{"compound": "MgWO4·H2O", "space_group": "P21/c", "method": "DFT-r2SCAN", "magnetic moment [μ_B/atom]": 0.00}
{"compound": "Sb₄TeSe₅", "space_group": "#12", "method": "r²SCAN+rVV10", "magnetic moment [μ_B/atom]": 0.00}
{"compound": "LiSrN", "space_group": "#123", "method": "r²SCAN+rVV10", "magnetic moment [μ_B/atom]": 0.00}
{"compound": "CsKWS₄", "space_group": "#62", "method": "HSE06+D3", "magnetic moment [μ_B/atom]": 0.00}
{"compound": "Cu5Al5GeO12", "space_group": "Pm", "method": "r²SCAN+U+rVV10", "magnetic moment [μ_B/atom]": 0.00}
{"compound": "Ni₉OsPt₂", "space_group": "#12", "method": "DFT-r2SCAN", "magnetic moment [μ_B/atom]": 0.63}
{"compound": "ThZr₂N", "space_group": "#65", "method": "DFT-r2SCAN", "magnetic moment [μ_B/atom]": 0.00}
{"compound": "Ni₄MnRe₄As₂TeO₂₈", "space_group": "#149", "method": "r²SCAN+U+rVV10", "remark": "the magnetic order is undecided", "magnetic moment [μ_B/atom]": 0.03}
{"compound": "NaNi₂CoO₄", "space_group": "#65", "method": "r²SCAN+U+rVV10", "magnetic moment [μ_B/atom]": 0.00}
{"compound": "InAlSe₃", "space_group": "#169", "method": "r²SCAN+rVV10", "magnetic moment [μ_B/atom]": 0.00}
{"compound": "Mg4Ag11Be", "space_group": "P4mm", "method": "DFT-r2SCAN", "magnetic moment [μ_B/atom]": 0.00}
{"compound": "LaBi7Sc7SbO24", "space_group": "R3", "method": "DFT-r2SCAN", "magnetic moment [μ_B/atom]": 0.00}
{"compound": "Ti₁₇S₁₈", "space_group": "#5", "method": "DFT-r2SCAN", "remark": "the magnetic order is undecided", "magnetic moment [μ_B/atom]": 0.00}
{"compound": "Hg2CdZn2Be3Te8", "space_group": "P-4", "method": "r²SCAN+rVV10", "magnetic moment [μ_B/atom]": 0.00}
{"compound": "Pd₁₃Be₁₁Ga₂", "space_group": "#65", "method": "DFT-r2SCAN", "magnetic moment [μ_B/atom]": 0.00}
{"compound": "Ba₂YMoO₆", "space_group": "#12", "method": "r²SCAN+U", "magnetic moment [μ_B/atom]": 0.00}
{"compound": "Sr2Pt2Al", "space_group": "P3121", "method": "DFT-r2SCAN", "magnetic moment [μ_B/atom]": 0.00}
{"compound": "EuZr₆WO₁₆", "space_group": "#119", "method": "DFT-r2SCAN", "remark": "the magnetic order is undecided", "magnetic moment [μ_B/atom]": 0.24}
{"compound": "Ni₃In₆Te", "space_group": "#42", "method": "DFT-r2SCAN", "magnetic moment [μ_B/atom]": 0.00}
{"compound": "BaLaGa₃O₇", "space_group": "#35", "method": "DFT-r2SCAN", "magnetic moment [μ_B/atom]": 0.00}
{"compound": "Ni₉Be₃Si₄", "space_group": "#221", "method": "DFT-r2SCAN", "magnetic moment [μ_B/atom]": 0.00}
{"compound": "RbBa₂IO₆", "space_group": "#148", "method": "DFT-r2SCAN", "magnetic moment [μ_B/atom]": 0.00}
{"compound": "MgRu30Zn4Si", "space_group": "C2/m", "method": "DFT-r2SCAN", "remark": "the magnetic order is undecided", "magnetic moment [μ_B/atom]": 0.01}
{"compound": "CsLi₂Bi", "space_group": "#194", "method": "r²SCAN+rVV10", "magnetic moment [μ_B/atom]": 0.00}